We ran HSE06 on Mn on Ga's site next to Zn on Ga's site in wurtzite GaN in P63mc (charge +1, spin 1, about Cs symmetry, nucleus: Ga with 4 N at 1.90 to 2.04 Å, 3.22 Å from the atom with the most spin, mean of 2 alike) (remark: the isotropic part lacks core polarization) and found that its A_iso(⁶⁹Ga) is 24.9 MHz and its b(⁶⁹Ga) (axial hf term, A∥ = a + 2b) is 1.71 MHz.